When purple plague (AuAl2) (-2% biaxial strain in the (111) plane) is calculated with HSE06, the theoretical band gap is 0.00 eV. When unstrained AuAl2 (Fm-3m) is measured, the band gap is 0 eV (a metal, no gap).